With r2SCAN-L, we obtain for In₂Ga₂Al₂N₃AsP₂ in P1, no. 1 a calculated band gap of 0.00 eV. With HSE12, we obtain for a (110)-oriented surface of BaCd₂ in Imma, no. 74 (film thickness 8.8 Å) a calculated band gap of 0.00 eV.